DFT results

Compound  Symmetry  System  Theory  Result
MgAg6Al  P4/mmm  neutral Ag-on-Al antisite, 32-atom cell  HSE06 hybrid DFT  DOS within ~0.4 eV of E_F 0.244 states/eV per atom
MnAu7  I4/mmm  neutral Mn self-interstitial, calculated in a cell of 32 atoms  HSE06 hybrid DFT  DOS within ~0.4 eV of E_F 0.254 states/eV per atom; degree of spin polarisation around E_F -2.22 %; total magnetic moment per cell 4.38 Bohr magnetons; largest on-site spin moment 4.480 Bohr magnetons
Zr3AlC2 MAX phase  P6_3/mmc  Ti at the Al position, 1 out of 6  GGA-PBEsol  DOS within ~0.4 eV of E_F 0.396 states/eV per atom
ScPtGa  P31m  Hg at the Ga position, 1 out of 9  r2SCAN+D3(BJ)-ATM+SOC  DOS within ~0.4 eV of E_F 0.534 states/eV per atom